Calculations on an O atom (neighbours Ga at 1.82 Å (which has 4 O), Zn at 2.01 Å (4 O), In at 2.06 Å (4 O); 2.95 Å from the defect) at an O vacancy (charge +1; the missing O was bonded to 3 In and 1 Ga; nearest metals In at 2.1 Å, In at 2.2 Å, In at 2.3 Å, Ga at 2.3 Å and Ga at 3.3 Å) in a-InGaZnO4 with DFT (r2SCAN) (remark: a learned potential made the glass; it may ionize in a larger cell; this form is never the stable one in HSE06) yield a s-projected atomic spin population (PAW sphere) of 0.004 electrons and an atomic p spin population (PAW sphere) of 0.040 electrons.